Computed values

[r²SCAN+rVV10] Hf2TaNbS8 [P3m1]: bulk modulus = 42 GPa
[GGA-PBEsol] Pb2BiNbO6 [C2/m]: mean electron effective mass = 0.44 electron masses
[LAK] PdNiInSn [P4mm]: density of states within about 0.2 eV of the Fermi level = 0.360 states/eV per atom, mean Fermi velocity = 6.816 10⁵ m/s
[r²SCAN] ScTa2Ga4 [I4/mmm], ε_biax = +1.5% in the (001) plane: volume = 17.5 Å³ per atom
[PET-OMat-S (machine-learned potential)] Y2N [P6_3mc]: formation energy = -1.13 eV per atom
[AM05] Tl2PdSe2 [Immm]: density of states within about 0.2 eV of the Fermi level = 0.161 states/eV per atom
[r²SCAN] Nb2TaSiGe5 [C2]: volume = 15.8 Å³ per atom
[HSE] Fe3PbTe2 [P6_3/mmc]: net magnetic moment = 1.49 μB per atom
[GGA-PBEsol] FeCoPtNi [Pmmm], +1.5% [010] uniaxial strain, lateral dimensions fixed: mean distance to the nearest neighbour = 2.562 Å, shortest distance from Fe to its first shell of neighbours = 2.562 Å, longest distance from Fe to its first shell of neighbours = 2.597 Å
[HSE] Au2CdSnS4 [I-42m]: formation energy = -0.25 eV per atom
[PBE0+SOC] PbAuF5 [P-1]: bulk modulus = 10 GPa
[PBE0] ordered YSc0.5Al0.5N2 [C2/m]: calculated band gap = 1.96 eV
[LDA] TaNbMoS6 [Cm]: calculated band gap = 0.00 eV
[r²SCAN] Au7Ag2 [P-31m]: volume = 17.4 Å³ per atom
[GGA-PBEsol] LiY2RuO6 [C2/m]: density = 5.667 g/cm³, mean distance to the nearest neighbour = 1.998 Å, lattice constant a = 9.491 Å, lattice constant b = 5.310 Å, lattice constant c = 5.373 Å, β of the conventional cell = 124.3 °
[GGA-PBEsol] PtPdNi3 [Imm2]: lattice constant a = 2.636 Å, lattice constant b = 3.556 Å, lattice constant c = 13.17 Å, density = 12.85 g/cm³, mean distance to the nearest neighbour = 2.464 Å
[PET-OMat-S (machine-learned potential)] Pt2Ga2Sn [P-3m1]: bulk modulus = 117 GPa
[HSE] Cr3Zn3O8 [R-3m], with the lattice vectors of Mo3Zn3O8: calculated band gap = 0.00 eV
[HSE06+D3(BJ)] C3H20N4S10 [Fmm2], at 1.5 GPa: calculated smallest direct gap = 2.539 eV
[r²SCAN] Zr3Sc3Rh4In6 [Amm2], external pressure of 16 GPa: longest distance from Sc to its first shell of neighbours = 3.159 Å, change in volume = -10.55 %
[SevenNet-0 (machine-learned potential)] PtAgIr6 [P4/mmm] (remark: without LO-TO splitting): highest zone-center phonon frequency = 158 cm⁻¹
[HSE] Pd4AuCuSn4 [Pm], +3.6% [010] uniaxial strain, lateral dimensions fixed: calculated band gap = 0.00 eV
[HSE06+D3(BJ)] BiSF [Pnma]: calculated band gap = 2.71 eV
[r²SCAN+D3(BJ)] ordered Ga2BiSe0.5S0.5 [I-4m2]: formation energy = -0.15 eV per atom
[SOGGA11] Ca2LaYGa4Si4 [C2/m]: density of states within about 0.4 eV of the Fermi level = 0.357 states/eV per atom
[HSE] Si3Ge4 [C2/m], external pressure of 1 GPa: calculated smallest direct gap = 1.577 eV
[HSE12] La4CoBi2 [P21/m]: density of states within about 0.4 eV of the Fermi level = 0.516 states/eV per atom, energy relative to the I4/mmm structure = 52.90 meV/atom
[HSE] ordered Sr2AsCl0.5Br0.5 [P-1], P2/m ordered phase: lattice constant a = 7.761 Å, lattice constant b = 4.534 Å, lattice constant c = 7.858 Å, density = 3.928 g/cm³, mean distance to the nearest neighbour = 3.123 Å
[HSE] CrPSiO [Pmc2_1], uudd state: largest spin moment on one atom = 4.000 μB
[r²SCAN-L] In2Al5Sb6As [R3m], ε_biax = -1.5% in the (0001) plane: energy relative to the unstrained cell = 4.933 meV/atom, mean in-plane stress, positive in tension = -1.733 GPa
[TASK] YHfNO2 [I2_12_12_1], external pressure of 5 GPa: mean electron effective mass = 0.59 electron masses
[SCAN] Fe3Ge [Pm-3n]: net magnetic moment = 2.00 μB per atom [expt.: Fe3Ge (Ni3Sn type, P63/mmc): saturation moment per atom 1.43 μB]